Simulation summary

Within r2SCAN, VZn$_{2}$Ga in P4/mmm is found to have a ΔE$_{f}$ of -0.17 eV/atom.
Y$_{2}$Ru$_{4}$Ge$_{2}$AsP in Amm2 was studied in r2SCAN, where its ΔE$_{f}$ equals -0.89 eV/atom.
YPdAg4 in R3m was studied in r2SCAN, where its ΔE$_{f}$ equals -0.29 eV/atom.
Sr$_{2}$Y$_{2}$AgAuSe$_{6}$ in Amm2 was studied in WC (remark: doubtful: it includes the strain energy of another functional's geometry), where its ΔE$_{f}$ equals -1.52 eV/atom.